{"compound": "a Si dangling bond (backed by three N) with Sb in place of the Si near the interface of SiO2 on Si3N4", "system": "2.0 Å into the amorphous Si3N4 from interface 1", "method": "HSE06", "remark": "one site in one model; not checked against measurements", "passivation reaction energy (negative if exothermic) exchanging atoms with rhombohedral Sb and Si (Fermi level at mid-gap of amorphous Si3N4) [eV]": 1.03}
{"compound": "amorphous HfO₂ with 6.7×10¹⁴ OH/cm²", "system": "reaction Hf(NMe2)4 → HfC8H24N4(H)* (in which the surface's O-H bond parts, with what it took from the surface in brackets; Hf(NMe2)4 = tetrakis(dimethylamido)hafnium) at a full inhibitor layer of trimethoxy(phenyl)silane (bound by SiPh(OMe)3 + H* → SiC8H11O2* + CH4O; 2.5 per nm²), 1.19 nm² supercell, gas pressure 10 Pa", "method": "transition-state theory on optB88-vdW//r2SCAN+rVV10", "remark": "not checked against measurements; a surface atom is drawn up, over an unknown barrier; an unconfirmed saddle; one patch of a glass that a learned potential made; with estimated vibrations", "activation energy for reaction out of the adsorbed state from the Arrhenius equation at 250 °C [eV]": 1.66, "log10 of the rate constant from the adsorbed state in s⁻¹ at 250 °C": -6.1, "log10 of the forward turnover frequency in s⁻¹ at 250 °C, neglecting the reverse reaction": -13.6}
{"compound": "polar orthorhombic (Pca21) ZrO2 with La on 6.25% of the cation sites and compensating vacancies on 1.56% of the O sites", "system": "(001) film at +1% biaxial strain, one quasi-random Zr30La2O63 cell", "method": "PBEsol", "remark": "not checked against measurements", "calculated Eg (counting any defect levels) [eV]": 3.37}
{"compound": "non-crystalline In–Ga–Zn oxide with [In]:[Ga]:[Zn] = 2:1:2", "system": "O atom (bonded to 1 In, 1 Ga and 2 Zn; 2.86 Å from the defect) at an O vacancy holding one H (charge -1; as H on metal; the missing O was bonded to 1 In, 1 Ga and 1 Zn; nearest metals Ga at 1.8 Å, Zn at 2.0 Å, In at 2.5 Å, Zn at 3.0 Å and Zn at 3.3 Å)", "method": "r2SCAN", "remark": "such values missed their lab check; a learned potential made the glass; it may ionize in a larger cell; metals trap two of the electrons, and in HSE06 such forms are almost never as stable as charge +1; includes a lasting rearrangement of the glass", "NQCC C_Q for ¹⁷O [MHz]": -2.90, "asymmetry parameter η of the electric field gradient tensor": 0.81}
{"compound": "clean ruthenium (0001) surface", "system": "tricarbonyl(2,3-dimethylbutadiene)ruthenium adsorbed on a full inhibitor layer of acetylacetone (enol) (bound by Hacac → C5H7O2* + ½ H2; 2.5 per nm²), simulation cell cross-section 1.57 nm²", "method": "transition-state theory on optB88-vdW//r2SCAN+rVV10", "remark": "not checked against measurements; it binds more strongly between the inhibitors; rates may be too high at low temperature; with estimated vibrations", "Arrhenius activation energy of molecular desorption at 250 °C [eV]": 0.83, "log10 of the rate coefficient for molecular desorption in s⁻¹ at 150 °C": 8.6, "log10 of the rate coefficient for molecular desorption in s⁻¹ at 250 °C": 10.5, "log10 of the rate coefficient for molecular desorption in s⁻¹ at 350 °C": 11.7}
{"compound": "methylated amorphous SiO₂ with 2.8 Si-CH₃/nm² and 1.4 OH/nm² (model of SiOCH)", "system": "bis(ethylcyclopentadienyl)ruthenium adsorbed on a full inhibitor layer of bis(dimethylamino)dimethylsilane (bound by SiMe2(NMe2)2 + H* → SiC4H12N* + C2H7N; 0.7 per nm²), simulation cell cross-section 1.45 nm²", "method": "optB88-vdW//r2SCAN+rVV10", "remark": "not checked against measurements; one patch of a glass that a learned potential made; the slab may have a lower form", "non-dissociative adsorption energy (negative if bound) [eV]": -1.03}
{"compound": "gaseous Ga(NMe2)2⁻", "system": "singlet, anion of: bis(dimethylamido)gallium", "method": "ωB97X-D3(BJ)", "Ga(center)–N(ligand) distance [Å]": 1.967, "θ_N-Ga-N [°]": 97}
{"compound": "zinc-blende GaAs", "space_group": "F-43m", "system": "Zn on Ga's site, charge -1, no free-carrier scattering, 1e20 defects/cm³", "method": "HSE06 (partly with r2SCAN force constants) + T-matrix and Boltzmann transport", "remark": "the same calculation in r2SCAN missed its lab check on dopants that give free carriers; the defect's scattering is probably a little low; the change in the bonds probably reaches beyond the atoms calculated", "mean defect-induced phonon scattering rate at 0.5 THz [ns⁻¹]": 0.0037, "mean defect-induced phonon scattering rate at 1 THz [ns⁻¹]": 0.068, "mean defect-induced phonon scattering rate at 1.5 THz [ns⁻¹]": 0.59, "mean defect-induced phonon scattering rate at 2 THz [ns⁻¹]": 6.4, "mean defect-induced phonon scattering rate at 3 THz [ns⁻¹]": 12, "mean defect-induced phonon scattering rate at 4 THz [ns⁻¹]": 0.75}